Simulation summary

According to r2SCAN ΔSCF, a sulfur dopant on an oxygen site adjacent to interstitial hydrogen (S_O–H_i) in monoclinic HfO2 [P21/c, no. 14] (charge +1, on the O site with 3 Hf at 2.04 to 2.14 Å, atom: Hf with 6 O at 2.04 to 2.27 Å and 1 S at 2.57 Å, 2.6 Å from the defect) (remark: such values missed their lab check, which had only other elements; the frozen core may make Hf's shifts 10 to 20% too large) has a Hf 4f core-level binding energy shift from the defect-free crystal of 0.16 eV, an initial-state component of the hafnium 4f XPS chemical shift, referenced to the defect-free host of 0.31 eV and a final-state relaxation contribution to the Hf 4f BE shift from the perfect-lattice value of -0.15 eV.
According to PBEsol ΔSCF on HSE06 geometries, a Hf atom (bonded to 6 O at 2.02 to 2.22 Å; 2.4 Å from the defect's centre; 1.5 Å into the monoclinic HfO2 from the interface) at an O vacancy (charge -1; spin moment 1 μB; 0.2 Å into the monoclinic HfO2 from the interface) in a stack of interface model of monoclinic HfO2(001) on a-SiO2 (remark: atoms' shifts narrowly missed their lab check; one small model of the interface; the mean of any spin-split line; the frozen core made Hf's shifts 21% too large in test molecules) has a Hf 4f core-level shift relative to the mean binding energy inside the defect-free monoclinic HfO2 of -0.93 eV.
At the PBEsol ΔSCF on r2SCAN geometries level, a Hf atom (bonded to 3 O at 1.92 to 2.04 Å and 1 N at 1.95 Å; bonded to the added N; 3.0 Å into the monoclinic HfO2(010) from the electrode's outer plane) at N on O's site (2.1 Å into the monoclinic HfO2(010) from the electrode's outer plane) in a stack of HfO2 (monoclinic, (010) orientation) between TiN(001) electrode layers (remark: atoms' shifts narrowly missed their lab check; one small model of the interface; the stack has a lower, rebuilt form; includes a wider rearrangement of the stack; atoms move off their sites; without the defect, a final state screened by an electron from the metal, up to 1 eV under the poorly screened one; a final state screened by an electron from the metal, up to 1 eV under the poorly screened one; the frozen core made Hf's shifts 21% too large in test molecules) shows a Hf 4f binding energy shift with respect to the same atom without the defect of -0.37 eV, a Hf 4f core-level shift in the initial-state approximation, with respect to the same atom in the absence of the defect of -0.46 eV and a ΔEB^final(Hf 4f), screening term only, vs. the same atom without the defect of 0.09 eV.
At the PBEsol ΔSCF on r2SCAN geometries level, a carbon dopant on an oxygen site adjacent to interstitial hydrogen (C_O–H_i) in ordered Hf0.5Zr0.5O2 [Pc, no. 7] (polar orthorhombic phase, Hf and Zr in alternate (001) planes, charge -1, on the O site with 2 Hf at 2.12 to 2.24 Å and 2 Zr at 2.15 to 2.26 Å, atom: Hf with 6 O at 2.04 to 2.27 Å, 1 C at 2.18 Å and 1 H at 2.18 Å, 2.2 Å from the defect) (remark: such values missed their lab check, which had only other elements; the frozen core may make Hf's shifts 10 to 20% too large) shows a Hf 4f core-level binding energy shift from the defect-free crystal of -0.68 eV.
According to PBEsol ΔSCF on HSE06 geometries, a Hf atom (bonded to 4 O at 1.94 to 2.11 Å; 2.0 Å from the defect's centre; 0.7 Å into the amorphous HfO2 from the interface) at an O vacancy (charge 0; 1.0 Å into the amorphous Al2O3 from the interface) in a stack of amorphous HfO2 film on amorphous Al2O3 (remark: atoms' shifts narrowly missed their lab check; one small model of the interface; the frozen core made Hf's shifts 21% too large in test molecules) has a core-level shift (CLS) of Hf 4f from its mean binding energy inside the pristine (defect-free) amorphous HfO2 of -0.42 eV, an initial-state term of the Hf 4f XPS chemical shift, measured from the mean peak position within the amorphous HfO2 layer of the model without the defect of -0.32 eV and a Hf 4f CLS, screening part (ref. mean line inside defect-free a-HfO2) of -0.10 eV.